Formula & System & Method & Remark & Quadrupole coupling C_Q of ¹⁷O [MHz] \\
\hline
low-density amorphous InGaZnO$_4$ (5.24 g/cm³) & O atom (bonded to 1 In, 1 Ga and 2 Zn at 1.87 to 2.38 Å), defect-free, melt-quenched sample 7 & r2SCAN with semicore states & such values missed their lab check; a learned potential made the glass & -2.23 \\
amorphous ternary oxide containing indium and zinc in a mole ratio of 1 to 1 & O atom (bonded to 3 In and 1 Zn; 3.54 Å from the defect) at interstitial H (charge -1; as a hydroxyl; nearest metals In at 2.6 Å, In at 2.6 Å, Zn at 2.7 Å, In at 2.7 Å and In at 2.9 Å) & HSE06 on r2SCAN geometries & such values missed their lab check; a learned potential made the glass; it may ionize in a larger cell; metals trap two of the electrons, and in HSE06 such forms are almost never as stable as charge +1 & 4.40 \\